Calculated properties

Formula	System	Method	Remark	Result
silicon (100) surface (2×1) whose dimers each carry one hydrogen atom and one OH group, with all the groups on the same side of the row	F atom (bonded to Ta; F-Ta 1.85 Å) of intact adsorbed TaF5, at a coverage of 0.85/nm²	r2SCAN ΔSCF on r2SCAN+rVV10 geometries	its lab check passed, but had no case like this; the surface is metastable, as it has a lower form; less sure, as electrons probably drifted into a level that the hole pulls down	F 1s core ionization energy (relative to the vacuum level of the surface with no adsorbate, calibrated using one experimental peak) 690.83 eV
fluorinated wurtzite ZnO(10-10) (F coverage 11.9 nm⁻²)	F atom (in F6W; bonded to W, and to 2 Zn of the surface) of reacted WF6 (split into F5W (on O and Zn) and F (on Zn)), at a coverage of 0.75/nm²	PBEsol ΔSCF on r2SCAN+rVV10 geometries	its lab check passed, but had no case like this; the surface is metastable, as it has a lower form; other products may be lower	F 1s core ionization energy (relative to the vacuum level of the surface with no adsorbate, calibrated using one experimental peak) 691.86 eV
TiN(001)/a-SiO₂/TiN(001) (+1.7 O/nm²)	added F atom (bonded to 1 Si at 1.65 Å and 1 Ti at 2.21 Å with an angle of 128°; 2.0 Å into the amorphous SiO2 from the electrode's outer plane) at F on O's site (2.0 Å into the amorphous SiO2 from the electrode's outer plane) in a stack	LAK ΔSCF on r2SCAN geometries	atoms' shifts narrowly missed their lab check; one small model of the interface; the oxide's binding energies are probably too high	F 1s BE (vs. E_F, calibrated to one measured line) 687.42 eV
clean β-Si₃N₄(0001) surface	F atom (in F3W; bonded to W; one of 2 alike) of the adsorbed product of the step WF5* → WF4* + F* (earlier: WF6 dissociates at its bond to F), at a coverage of 0.67/nm²	HSE06 ΔSCF on r2SCAN+rVV10 geometries	its lab check passed, but had no case like this; the surface is metastable, as it has a lower form; the product may have lower forms; less sure, as electrons probably drifted into a level that the hole pulls down	F 1s core ionization energy (relative to the vacuum level of the surface with no adsorbate, calibrated using one experimental peak) 689.75 eV
monoclinic HfO₂(001) after amination, with bridge-bonded NH₂ at 3.8 nm⁻² and bridge-bonded OH at 3.8 nm⁻²	F atom (bonded to 2 Hf of the surface) of reacted hexafluorobutadiene (split into C4F5 (on O) and F (on Hf)), at a coverage of 0.95/nm²	PBEsol ΔSCF on r2SCAN+rVV10 geometries	its lab check passed, but had no case like this; the surface is metastable, as it has a lower form; other products may be lower	F 1s core ionization energy (relative to the vacuum level of the surface with no adsorbate, calibrated using one experimental peak) 689.40 eV
SiO2 on Si0.75Ge0.25(110) strained to Si	added F atom (bonded to 1 Si at 1.58 Å; 5.8 Å into the amorphous SiO2 from the interface) at an O dangling bond (backed by one Si) with F in place of the O (charge 0; 5.8 Å into the amorphous SiO2 from the interface) in a stack	HSE06 ΔSCF	atoms' shifts narrowly missed their lab check; one small model of the interface	F 1s line position on the binding-energy scale (Si₀.₇₅Ge₀.₂₅ VBM at zero, calibrated to one measured line) 686.57 eV
bare Si₀.₅Ge₀.₅(100) slab with surface dimers buckled in a p(2 × 2) pattern	F atom (bonded to Si of the surface; one of 2 alike) of reacted F2 (split into 2 × F (on Si)), at a coverage of 0.82/nm²	HSE06 ΔSCF on r2SCAN+rVV10 geometries	one random arrangement of the alloy; other products may be lower	F 1s core ionization energy (relative to the vacuum level of the surface with no adsorbate, calibrated using one experimental peak) 689.93 eV
clean Cu(111) surface	F atom (bonded to Nb; F-Nb 1.89 Å; one of 4 alike) of intact adsorbed NbF5, at a coverage of 1.14/nm²	r2SCAN ΔSCF on r2SCAN+rVV10 geometries	its lab check passed, but had no case like this	F 1s binding energy (referenced to the Fermi level, calibrated to one measured line) 684.61 eV
AlN(0001) surface with three F atoms per four surface Al atoms	surface F atom (bonded to Al; level with the adsorbate-free surface's top heavy atom; one of 3 alike) beside intact adsorbed MeOH, at a coverage of 1.00/nm²	r2SCAN ΔSCF on r2SCAN+rVV10 geometries	its lab check passed, but had no case like this; the slab has an unscreened polarization field; the slab's own field lowers the top's lines by roughly 0.55 eV against the substrate's; a bond of the surface opens	F 1s core ionization energy (relative to the vacuum level of the surface with no adsorbate, calibrated using one experimental peak) 690.59 eV
hydroxylated cubic bixbyite Y₂O₃(111) (3.1 bridging OH/nm²)	F atom (in C2F3O2; bonded to C; one of 2 alike) of the adsorbed product of the step OH* + CF3COOH → O2CCF3* + H2O, at a coverage of 0.52/nm²	PBEsol ΔSCF on r2SCAN+rVV10 geometries	its lab check passed, but had no case like this; the product may have lower forms	F 1s core ionization energy (relative to the vacuum level of the surface with no adsorbate, calibrated using one experimental peak) 693.13 eV
α-cristobalite SiO2(101) with 4.9 F per nm²	surface F atom (bonded to Zr of the adsorbate; 0.4 Å above the adsorbate-free surface's top heavy atom) beside reacted Zr(NMe2)4 (split into C6H18FN3Zr (with F from the slab, on O and Si) and C2H6N (on Si)), coverage 0.61 per nm²	r2SCAN ΔSCF on r2SCAN+rVV10 geometries	its lab check passed, but had no case like this; other products may be lower	F 1s core ionization energy (relative to the vacuum level of the surface with no adsorbate, calibrated using one experimental peak) 690.68 eV
bare bixbyite In2O3(111)	F atom (bonded to 3 In of the surface) of reacted F2 (split into 2 × F (on In)), coverage 0.56 per nm²	PBEsol ΔSCF on r2SCAN+rVV10 geometries	its lab check passed, but had no case like this; other products may be lower	F 1s core ionization energy (relative to the vacuum level of the surface with no adsorbate, calibrated using one experimental peak) 690.39 eV
bare, unpassivated (110) InAs	F atom (bonded to In of the surface) of the adsorbed product of the step WF6 → WF5* + F*, at a coverage of 0.64/nm²	PBEsol ΔSCF on r2SCAN+rVV10 geometries	its lab check passed, but had no case like this; the product may have lower forms	F 1s core ionization energy (relative to the vacuum level of the surface with no adsorbate, calibrated using one experimental peak) 687.31 eV
bare, unpassivated (10-10) GaN	F atom (bonded to Ga of the surface) of the adsorbed product of the step WF6 → WF5* + F*, at a coverage of 1.01/nm²	HSE06 ΔSCF on r2SCAN+rVV10 geometries	its lab check passed, but had no case like this; the product may have lower forms	F 1s core ionization energy (relative to the vacuum level of the surface with no adsorbate, calibrated using one experimental peak) 688.69 eV
a-SiO₂/a-InGaZnO₄ stack (model 2)	added F atom (bonded to 2 In at 2.10 to 2.24 Å with an angle of 111°; 0.9 Å into the amorphous InGaZnO4 from the interface) at an O vacancy with added 2 F (charge 0; at the interface) in a stack	HSE06 ΔSCF	atoms' shifts narrowly missed their lab check; one small model of the interface	F 1s photoelectron binding energy E_b (from the a-InGaZnO₄ valence-band top, scale anchored to one experimental line) 681.86 eV
bare Al(111)	F atom (in F5W; bonded to W; F-W 1.88 Å) of the adsorbed product of the step WF6 → WF5* + F*, coverage 0.91 per nm²	PBEsol ΔSCF on r2SCAN+rVV10 geometries	its lab check passed, but had no case like this; the product may have lower forms	F 1s binding energy (referenced to the Fermi level, calibrated to one measured line) 683.96 eV
hydroxylated anatase TiO₂(001) slab with 4.7 terminally bound OH per nm² of surface	F atom (bonded to Xe, and to Ti of the surface) of intact adsorbed XeF2, at a coverage of 0.78/nm²	PBEsol ΔSCF on r2SCAN+rVV10 geometries	its lab check passed, but had no case like this; the real surface's full reconstruction is left out; at best metastable, as a reacted form is lower; less sure, as electrons probably drifted into a level that the hole pulls down	F 1s core ionization energy (relative to the vacuum level of the surface with no adsorbate, calibrated using one experimental peak) 690.64 eV
SiO2 on the polar faces of 4H-SiC (model 4)	added F atom (bonded to 1 Si at 1.64 Å; 1.7 Å into the amorphous SiO2 from the interface at the Si face (0001) of 4H-SiC) at a regular C-C bond with added F (charge -1; 0.2 Å into the 4H-SiC from the interface at the Si face (0001) of 4H-SiC) in a stack	r2SCAN ΔSCF on HSE06 geometries	atoms' shifts narrowly missed their lab check; one small model of the interface; the passivant doesn't stay bonded at the defect	F 1s core-electron binding energy (CEBE) from the 4H-SiC VBM, with one-line calibration to experiment 683.22 eV
bare, unpassivated (100) TiN	F atom (in FS; bonded to S) of reacted SF4 (split into FS (on Ti) and 3 × F (on Ti)), at a coverage of 0.86/nm²	PBEsol ΔSCF on r2SCAN+rVV10 geometries	its lab check passed, but had no case like this; other products may be lower	F 1s binding energy (referenced to the Fermi level, calibrated to one measured line) 684.65 eV
amorphous Al2O3 on amorphous InGaZnO4	added F atom (bonded to 2 Al at 1.83 to 1.98 Å with an angle of 134°; 0.1 Å into the amorphous Al2O3 from the interface) at an O vacancy with added 2 F (charge 0; 0.5 Å into the amorphous Al2O3 from the interface) in a stack	HSE06 ΔSCF	atoms' shifts narrowly missed their lab check; one small model of the interface; includes a wider rearrangement of the stack; atoms move off their sites	core-level F 1s binding energy (on a scale that puts the mean O 1s line of the amorphous Al2O3 at 531 eV, calibrated to one measured line of each element) 685.86 eV
amorphous HfO2 on amorphous InGa3Zn2O8	added F atom (bonded to 1 Zn at 2.02 Å and 1 Hf at 2.04 Å with an angle of 122°; 0.5 Å into the amorphous HfO2 from the interface) at an O vacancy with added 2 F (charge +2; 1.5 Å into the amorphous HfO2 from the interface) in a stack	r2SCAN ΔSCF on HSE06 geometries	atoms' shifts narrowly missed their lab check; one small model of the interface; includes a wider rearrangement of the stack	core-level F 1s binding energy (on a scale that puts the mean O 1s line of the amorphous HfO2 at 531 eV, calibrated to one measured line of each element) 685.60 eV
clean Co(0001) surface	F atom (bonded to W, and to 2 Co of the surface) of intact adsorbed WF6, at a coverage of 1.19/nm²	PBEsol ΔSCF on r2SCAN+rVV10 geometries	its lab check passed, but had no case like this; partly dissociated, with a bond stretched by over 18%	F 1s binding energy (referenced to the Fermi level, calibrated to one measured line) 683.76 eV
Si(001)–Si₄O₅N₂ interface	added F atom (bonded to 1 Si at 1.66 Å; 0.6 Å into the Si from the interface) at a regular Si-Si bond with added F (charge +1; 0.9 Å into the Si from the interface) in a stack	r2SCAN ΔSCF on HSE06 geometries	atoms' shifts narrowly missed their lab check; one small model of the interface	F 1s BE (vs. Si VBM, calibrated to one measured peak) 686.61 eV
bare, unpassivated (110) GaAs	F atom (in F3S, which has no bond to the surface; bonded to S; F-S 1.53 Å) of reacted SF6 (split into F3S (with no bond to the surface) and 3 × F (on Ga)), at a coverage of 0.74/nm²	r2SCAN ΔSCF on r2SCAN+rVV10 geometries	its lab check passed, but had no case like this; other products may be lower; less sure, as electrons probably drifted into a level that the hole pulls down; a charge-transfer final state, so the main line may lie higher	F 1s core ionization energy (relative to the vacuum level of the surface with no adsorbate, calibrated using one experimental peak) 693.41 eV
bare h-La₂O₃(0001)	F atom (in F4S; bonded to S; F-S 1.58 Å) of reacted SF6 (split into F4S (on La) and 2 × F (on La)), at a coverage of 0.83/nm²	HSE06 ΔSCF on r2SCAN+rVV10 geometries	its lab check passed, but had no case like this; other products may be lower; a little less sure, as it converged slowly	F 1s core ionization energy (relative to the vacuum level of the surface with no adsorbate, calibrated using one experimental peak) 692.87 eV
germanium (100) surface (2×1) whose dimers each carry one hydrogen atom and one OH group, with all the groups on the same side of the row	F atom (bonded to Ge of the surface) of reacted NF3 (split into F2N (on Ge) and F (on Ge)), at a coverage of 0.78/nm²	PBEsol ΔSCF on r2SCAN+rVV10 geometries	other products may be lower	F 1s core ionization energy (relative to the vacuum level of the surface with no adsorbate, calibrated using one experimental peak) 689.02 eV
Al₂O₃ on the As-terminated In₀.₅Ga₀.₅As(001) surface	added F atom (bonded to 1 Al at 1.70 Å; 0.9 Å into the amorphous Al2O3 from the interface) at an As dangling bond (backed by one As, one Ga and one In) with added F (charge -2; at the interface) in a stack	HSE06 ΔSCF	atoms' shifts narrowly missed their lab check; one small model of the interface; the alloy is an ordered stand-in; the passivant doesn't stay bonded at the defect; the defect has rebonded away from its first site	F 1s line position on the binding-energy scale (In₀.₅Ga₀.₅As VBM at zero, calibrated to one measured line) 682.99 eV
a-SiO₂/ML-MoS₂	added F atom (bonded to 3 Mo at 2.17 to 2.21 Å; 1.9 Å into the monolayer MoS2 from the interface) at an S vacancy with added 2 F (charge +2; 1.2 Å into the monolayer MoS2 from the interface) in a stack	HSE06 ΔSCF on HSE06+D3(BJ) geometries	atoms' shifts narrowly missed their lab check; one small model of the interface	F 1s binding energy referenced to the valence band maximum of monolayer MoS₂, single-line calibrated 685.54 eV
a-Al₂O₃/a-InGaZn₄O₇ stack	added F atom (bonded to 1 Al at 1.84 Å; 2.1 Å into the amorphous Al2O3 from the interface) at an O vacancy with added F (charge +1; 2.1 Å into the amorphous Al2O3 from the interface) in a stack	PBEsol ΔSCF on HSE06 geometries	atoms' shifts narrowly missed their lab check; one small model of the interface	core-level F 1s binding energy (on a scale that puts the mean O 1s line of the amorphous Al2O3 at 531 eV, calibrated to one measured line of each element) 685.70 eV
Si(001)–Si₂N₂O interface	added F atom (bonded to 1 Si at 1.57 Å; 3.0 Å into the amorphous Si2N2O from the interface) at a Si dangling bond (backed by two N and one O) with added F (charge 0; 3.2 Å into the amorphous Si2N2O from the interface) in a stack	r2SCAN ΔSCF on HSE06 geometries	atoms' shifts narrowly missed their lab check; one small model of the interface	F 1s BE (vs. Si VBM, calibrated to one measured peak) 686.24 eV
a-HfO₂/a-InGaZn₄O₇ stack	added F atom (bonded to 3 Hf at 2.17 to 2.37 Å; 1.8 Å into the amorphous HfO2 from the interface) at an O vacancy with added F (charge +1; 1.8 Å into the amorphous HfO2 from the interface) in a stack	HSE06 ΔSCF	atoms' shifts narrowly missed their lab check; one small model of the interface	core-level F 1s binding energy (on a scale that puts the mean O 1s line of the amorphous HfO2 at 531 eV, calibrated to one measured line of each element) 686.88 eV
HfO₂/SiO₂/strained-Si₀.₇₅Ge₀.₂₅(001) stack (Si in-plane lattice parameter)	added F atom (bonded to 1 Si at 1.61 Å; 0.7 Å into the amorphous SiO2 from the Si0.75Ge0.25/SiO2 interface at the channel's lower face) at a Si dangling bond (backed by two Ge and one Si) with added F (charge 0; at the Si0.75Ge0.25/SiO2 interface at the channel's lower face) in a stack	HSE06 ΔSCF	atoms' shifts narrowly missed their lab check; one small model of the interface; the alloy is an ordered stand-in	F 1s line position on the binding-energy scale (Si₀.₇₅Ge₀.₂₅ VBM at zero, calibrated to one measured line) 685.40 eV